Computed values

PBE run on fluorite-type CoSi2 (Fm-3m), (110) surface, 7.5 Å film finished: electronic density of states near the Fermi level (within about 0.2 eV) = 0.638 states/eV per atom
PBE run on TaSiC2 (R3m) finished: electronic density of states near the Fermi level (within about 0.2 eV) = 0.390 states/eV per atom, mean Fermi speed = 3.632 10⁵ m/s
PBEsol run on CuSnO2 (P4mm), 2D sheet, 3 layers (remark: doubtful) finished: electronic density of states near the Fermi level (within about 0.2 eV) = 0.417 states/eV per atom
LDA run on AuCdSn2, film, in (10-10) orientation,, about 12 Å thick (on the ordered crystal's own axes) finished: electronic density of states near the Fermi level (within about 0.2 eV) = 0.391 states/eV per atom
r2SCAN+SOC run on KHg2 (Imma) finished: electronic density of states near the Fermi level (within about 0.2 eV) = 0.536 states/eV per atom
rev-vdW-DF2 run on bcc W(110) surface, 8.9 Å film finished: electronic density of states near the Fermi level (within about 0.2 eV) = 0.709 states/eV per atom
LDA run on NiFe(100) surface (Pmmn), 5.0 Å film finished: electronic density of states near the Fermi level (within about 0.2 eV) = 1.309 states/eV per atom, spin polarization near the Fermi level = -56.96 %, max. atomic spin moment ms = 2.908 Bohr magnetons
LDA run on 1T-PtSe2 (P-3m1), sheet, 4 layers (remark: doubtful) finished: electronic density of states near the Fermi level (within about 0.2 eV) = 0.201 states/eV per atom
PBE run on RuNi (P4/mmm) finished: electronic density of states near the Fermi level (within about 0.2 eV) = 1.419 states/eV per atom, mean Fermi speed = 3.603 10⁵ m/s
PBEsol run on Sc2In(11-20) surface (P6_3/mmc), 7.5 Å film finished: electronic density of states near the Fermi level (within about 0.2 eV) = 1.404 states/eV per atom
PBEsol run on ordered ReNi2Ga0.5Al0.5(100) surface (C2/m), 3.5 Å film finished: electronic density of states near the Fermi level (within about 0.2 eV) = 1.402 states/eV per atom
r2SCAN run on PtAgCuZn(110) surface (Pmm2), 8.9 Å film finished: electronic density of states near the Fermi level (within about 0.2 eV) = 0.336 states/eV per atom
PBE run on SrPdPtAs2 (P4/nmm), (110) surface, 6.6 Å film finished: electronic density of states near the Fermi level (within about 0.2 eV) = 0.665 states/eV per atom
PBE run on inverse Heusler Mn2CoSi finished: electronic density of states near the Fermi level (within about 0.2 eV) = 0.752 states/eV per atom, mean Fermi speed = 1.374 10⁵ m/s, spin polarization near the Fermi level = 99.55 %, max. atomic spin moment ms = 2.529 Bohr magnetons
LDA run on L12 Fe3Ni(111) surface (Pm-3m), 8.0 Å film finished: electronic density of states near the Fermi level (within about 0.2 eV) = 1.560 states/eV per atom, spin polarization near the Fermi level = -4.18 %, max. atomic spin moment ms = 2.447 Bohr magnetons
PW91 run on CoIr2(0001) surface (P-3m1), 19.1 Å film finished: electronic density of states near the Fermi level (within about 0.2 eV) = 1.260 states/eV per atom, spin polarization near the Fermi level = -14.00 %, max. atomic spin moment ms = 1.603 Bohr magnetons
PBE run on TaMoN2 (P-3m1), (10-10) surface, 5.0 Å film (remark: doubtful) finished: electronic density of states near the Fermi level (within about 0.2 eV) = 0.347 states/eV per atom
PBE run on SrSi (Cmcm), (100) surface, 9.4 Å film finished: electronic density of states near the Fermi level (within about 0.2 eV) = 0.647 states/eV per atom
vdW-DF-C09 run on TaN (P6_3/mmc) finished: electronic density of states near the Fermi level (within about 0.2 eV) = 0.256 states/eV per atom
r2SCAN run on AgCu2Al3 (C2), (100) surface, 4.5 Å film (remark: doubtful) finished: electronic density of states near the Fermi level (within about 0.2 eV) = 0.408 states/eV per atom
PBEsol run on YInN2(110) surface (P4/mmm), 7.2 Å film (remark: doubtful) finished: electronic density of states near the Fermi level (within about 0.2 eV) = 0.093 states/eV per atom
PBE run on FeCoNi(100) surface (I4mm), 6.2 Å film finished: electronic density of states near the Fermi level (within about 0.2 eV) = 1.017 states/eV per atom, spin polarization near the Fermi level = -69.48 %, max. atomic spin moment ms = 2.889 Bohr magnetons
PBE run on ZrSi2(001) surface (Cmcm), 3.7 Å film finished: electronic density of states near the Fermi level (within about 0.2 eV) = 0.560 states/eV per atom
PBE run on ZrGe(10-10) surface (P6_3/mmc), 13.2 Å film (remark: doubtful) finished: electronic density of states near the Fermi level (within about 0.2 eV) = 0.284 states/eV per atom